First-principles data

According to r2SCAN, GaPt₆Dy₂ in C2/m (remark: 4f moments left out) has a net magnetization of 0.00 μ_B/atom.
According to a fit to the RPA's screening (on r2SCAN's bands), ordered Ga₀.₇₅Al₀.₂₅Sb in P4̄3m has a screening parameter of 1.14 Å⁻¹.
At the r2SCAN level, LaNa₆Sb₃ in R3̄m shows a shear modulus of 19 GPa and an elastic modulus of 48 GPa.
According to r2SCAN, Pt₂As in P6̄2m has a crystallographic density D_x of 15.86 g cm⁻³, a formation energy ΔE_cp relative to the most competing phases of 238 meV atom⁻¹, a cohesion energy of 4.81 eV per atom and a DOS at the Fermi level of 0.78 per eV per atom.